Computed values

Calculations on gaseous CoCp(N2) (name: (cyclopentadienyl)(dinitrogen)cobalt) with PBE0-D3(BJ)//ωB97X-D3(BJ) (remark: not checked against measurements) yield an adiabatic ionisation potential (AIP) of 6.87 eV and an EA_ad of 0.47 eV. Calculations on amorphous HfO2, initial OH coverage 6.7 nm⁻², adsorbed HCl amount 3.3 nm⁻² (1.20 nm² surface cell) with r2SCAN+rVV10 (remark: a rebuilt layer, which a real surface needn't reach; from a provisional projection; one patch of a glass that a learned potential made) yield a mean ICOHP of the intact Hf–O back bonds before modification, for surface Hf bonded to 1 Cl of the added atoms of -4.57 eV and a mean ICOHP of the intact Hf–O back bonds after modification, for surface Hf bonded to 1 added Cl of -4.46 eV. Calculations on the gas-phase abstraction WF5 + H → WF4 + HF with PW6B95-D3(BJ)//ωB97X-D3(BJ) (remark: the same calculation in ωB97M-V missed its lab check on transition metals' reaction enthalpies; strong spin-orbit coupling is left out) yield a ΔHr(T = 298 K) of -107.0 kJ mol⁻¹. With HSE06-D3(BJ)//r2SCAN+rVV10, we obtain for the etch step (*O)2SiF2 + HCl(g) → (*O)SiClF2 + *OH (HCl breaking the Si-O back bond) on OH-terminated α-quartz SiO2(0001) (9.7 geminal silanols/nm²) (1.44 nm² surface cell) (remark: r2SCAN+rVV10 missed its lab check on barriers; a higher saddle may lie on the way; the saddle covers only a later part of the step; the saddle covers only part of the step) a reverse activation barrier, Ea,rev of 0.44 eV. Calculations on amorphous-phase Ni2Al3 (melt-quenched, static structure) with PBEsol + Kubo-Greenwood (remark: the same calculation in r2SCAN missed its lab check on glasses; a learned potential made the glass) yield a residual resistivity of 109 uOhm cm. Calculations on polar orthorhombic (Pca21) Hf0.5Zr0.5O2 with Ge on 6.25% of the cation sites ((111) film at +2% biaxial strain, one quasi-random Hf15Zr15Ge2O64 cell, uniform polarization reversal with oxygen crossing the cation planes, through Pbcm) with r2SCAN+rVV10 yield an average anion displacement relative to the cations of 0.867 Å and a path-averaged Z* per anion of -2.04 e. Calculations on interstitial C near the SiO2/4H-SiC interfaces on both polar faces (0.7 Å into the 4H-SiC from interface 2, the C face, (000-1), of 4H-SiC against SiO2, bonded to 1 C + 3 Si at charge +2, bonded to 1 C + 1 H + 2 Si at charge -2) with HSE06 (remark: one site in one model; the defect moves or rebonds away from this site; its depth differs with its charge; this method missed its lab check) yield an Et − Ev (0/-1), 4H-SiC of 2.57 eV, an ε(0/-1) relative to the conduction band minimum of 4H-SiC, measured downward of 0.56 eV, a 0/-1 CTL referenced to the VBM of amorphous SiO2 of 4.93 eV and an Ec − E(0/-1), amorphous SiO2 of 2.55 eV. With HSE06 on r2SCAN geometries, we obtain for a Zn atom (neighbours O at 1.90, 1.93, 2.01 and 2.11 Å; nearest metal Zn at 2.87 Å; 5.01 Å from the defect) at an O vacancy (charge +1; the missing O was bonded to 1 Ga and 3 Zn; nearest metals Ga at 1.8 Å, Zn at 2.3 Å, Zn at 2.3 Å, Zn at 2.4 Å and Zn at 3.5 Å) in a-Ga-Zn-O (cation ratio Ga:Zn = 1:5) (remark: not checked against measurements; a learned potential made the glass; the isotropic part lacks core polarization; this form is never the stable one in HSE06) an A_iso(⁶⁷Zn) of 12.4 MHz, a smallest-magnitude ⁶⁷Zn A-tensor principal component of 11.5 MHz, a ⁶⁷Zn hyperfine tensor eigenvalue of second-largest magnitude of 11.8 MHz and a ⁶⁷Zn hyperfine tensor eigenvalue of greatest magnitude of 13.9 MHz.